Computed values

Crystal  Functional  Remark  Total-energy difference E − E_P3221 [meV/atom]
alpha-cristobalite silicon(IV) oxide  r2SCAN  doubtful: it includes the strain energy of another functional's geometry  6.33